First-principles data

crystal; space group; system; functional; remark; result
TaRuNiAl; F-43m; -; PBEsol; -; "average Fermi velocity 3.208 10⁵ m/s; Voigt–Reuss–Hill shear modulus 45.12 GPa; modulus of elasticity (Hill average) 127.0 GPa; elastic constant C11 241.5 GPa; elastic constant C12 220.1 GPa; elastic constant C44 104.6 GPa"
Sr2Ir; Fm-3m; -; PBEsol; -; "average Fermi velocity 3.621 10⁵ m/s; Drude ħω_p (rms average over x, y and z) 3.498 eV; direction-averaged resistivity scaling figure of merit (ρ_0λ) 15.75 10⁻¹⁶ Ω m²"
tetragonal InSc; P4/mmm, no. 123; -; SCAN; doubtful; average Fermi velocity 3.122 10⁵ m/s
Y2RuTe; R-3m; -; LDA; doubtful; average Fermi velocity 2.296 10⁵ m/s
tetragonal Zn2PtAg; P4/mmm, no. 123; -; LDA; doubtful; average Fermi velocity 10.28 10⁵ m/s
rhombohedral LuLaO2; R-3m, no. 166; -; WC; doubtful; average Fermi velocity 4.360 10⁵ m/s
Pt3Rh; Pm-3m; at 2 GPa; r2SCAN; doubtful; average Fermi velocity 3.223 10⁵ m/s
cubic MgScIrPt; F-43m, no. 216; -; PBEsol; -; "average Fermi velocity 4.504 10⁵ m/s; Voigt–Reuss–Hill shear modulus 33.38 GPa; modulus of elasticity (Hill average) 93.57 GPa; elastic constant C11 164.3 GPa; elastic constant C12 155.2 GPa; elastic constant C44 90.59 GPa"
tetragonal Ti2Rh; I4/mmm, no. 139; -; HSE06; -; average Fermi velocity 5.465 10⁵ m/s
tetragonal Pt2InGa; P4/mmm, no. 123; -; PBEsol; doubtful; average Fermi velocity 6.977 10⁵ m/s
orthorhombic AuCu2Ag; Pmmm, no. 47; -; optB88-vdW; -; average Fermi velocity 10.46 10⁵ m/s
orthorhombic CuAl; Pmmm, no. 47; at the lattice parameters of PtAl; PBEsol; doubtful; average Fermi velocity 8.708 10⁵ m/s
rhombohedral Ba2IrCu; R3m, no. 160; biaxially strained by -0.75% in the (0001) plane; PBEsol; doubtful; average Fermi velocity 2.759 10⁵ m/s
cubic MgIn3; Pm-3m, no. 221; -; HSE06; doubtful; average Fermi velocity 14.01 10⁵ m/s
cubic NbVMn2; Fm-3m, no. 225; -; mBEEF; doubtful; average Fermi velocity 4.219 10⁵ m/s
hexagonal YO; P63/mmc, no. 194; -; optB86b-vdW; doubtful; average Fermi velocity 3.638 10⁵ m/s
hexagonal AuSn; P-6m2, no. 187; at the lattice parameters of AuAl; HSE06; doubtful; average Fermi velocity 11.37 10⁵ m/s
orthorhombic WMoRh2; Pmm2, no. 25; -; HSEsol; doubtful; average Fermi velocity 6.099 10⁵ m/s
Ni2AuGa; P4/mmm; -; r2SCAN; -; average Fermi velocity 2.144 10⁵ m/s
Ta2MoZn; P4/mmm; -; PBEsol; doubtful; average Fermi velocity 3.954 10⁵ m/s
tetragonal Ba2LiCu; P4/mmm, no. 123; -; MS1; doubtful; average Fermi velocity 3.457 10⁵ m/s
MgPd2Al; Fm-3m; -; LDA; doubtful; average Fermi velocity 9.146 10⁵ m/s
tetragonal La2YGa; P4/mmm, no. 123; -; SCAN+rVV10; -; average Fermi velocity 3.261 10⁵ m/s
Ca2InSn; P4/mmm; -; OFR2; doubtful; average Fermi velocity 7.002 10⁵ m/s
tetragonal ZrTiAu; I4mm, no. 107; -; LDA; -; average Fermi velocity 3.285 10⁵ m/s
hexagonal GaAs; P63/mmc, no. 194; -; M06-SX; doubtful; average Fermi velocity 11.50 10⁵ m/s
tetragonal RuCuGa2; P4/mmm, no. 123; -; HSE06; doubtful; average Fermi velocity 8.875 10⁵ m/s
orthorhombic Zr2MgAl; Cmmm, no. 65; at the lattice parameters of Zr2ZnAl; MS-PBEl; doubtful; average Fermi velocity 3.170 10⁵ m/s
NbAg; P4/nmm; -; r2SCAN; doubtful; average Fermi velocity 5.257 10⁵ m/s
hexagonal Ni2GeSb; P-6m2, no. 187; -; WC; -; average Fermi velocity 6.145 10⁵ m/s
orthorhombic Ag2In; Immm, no. 71; -; LDA; doubtful; average Fermi velocity 12.08 10⁵ m/s
orthorhombic ZrPb; Cmcm, no. 63; -; WC; doubtful; average Fermi velocity 3.132 10⁵ m/s